DFT results

GGA-PBEsol run on Gd₄BiSbO₄ (space group Pmmn), 2/2 SL finished: average distance d_avg from Sb to the 20 nearest atoms = 3.717 Å